Simulation summary

DFT-HSE06 run on double perovskite LiLa2SbO6 finished: calculated minimum vertical gap between the valence and conduction bands = 6.34 eV, D_calc = 6.47 g/cm3, formation energy ΔEcp relative to the most competing phases = -4 meV per atom
rev-vdW-DF2 run on MgSc2Te4 (C2/m) finished: V/N = 29 Å³/atom